| Compound | System | Theory | Bond distance of the new Si-N bond in the final state [Å] |
|---|---|---|---|
| (101) face of α-cristobalite (SiO<sub>2</sub>) bearing 4.9 silicon–hydrogen bonds per square nanometer | reaction Si-H* + SiMe3(NMe2) → Si-NMe2* + SiHMe3 (SiMe3(NMe2) = (dimethylamino)trimethylsilane), 1.63 nm² cell | r2SCAN+rVV10 | 1.69 |